Simulation summary

With GW (G₀W₀@PBE), we obtain for BeZnSe2 (beryllium zinc selenide) in P3m1, trigonal a calculated VBM–CBM gap of 3.11 eV.
Calculations on Zn3InAlO6 (zinc indium aluminum oxide) in R3m, rhombohedral with DFT (LDA) yield a calculated VBM–CBM gap of 1.33 eV.